Simulation summary

We ran DFT (r2SCAN) on Ca$_{6}$O$_{8}$Ta in Fm$\bar{3}$m, no. 225 and found that its E$_{coh}$ with spin-orbit coupling is 6.00 eV atom⁻¹.
When Hf$_{3}$O$_{8}$Zr in I$\bar{4}$2m, no. 121 is calculated with DFT (r2SCAN), the E$_{coh}$ with spin-orbit coupling is 7.60 eV atom⁻¹.
We ran DFT (r2SCAN) on skutterudite IrP$_{3}$ in Im$\bar{3}$, no. 204 and found that its E$_{coh}$ with spin-orbit coupling is 4.88 eV atom⁻¹.
We ran DFT (r2SCAN) on CuF$_{2}$O$_{3}$W in P2$_{1}$/m, no. 11 and found that its E$_{coh}$ with spin-orbit coupling is 5.23 eV atom⁻¹.
When O$_{2}$Ta in P2$_{1}$/c, no. 14 is calculated with DFT (r2SCAN), the E$_{coh}$ with spin-orbit coupling is 7.24 eV atom⁻¹.